First-principles data

At the DFT (r2SCAN) level, Cd$_{3}$Hg$_{3}$S$_{4}$Se$_{2}$ (P1, triclinic) (periodic 2/2 multilayer) shows an avg. distance from Cd to its 4 NNs of 2.589 Å.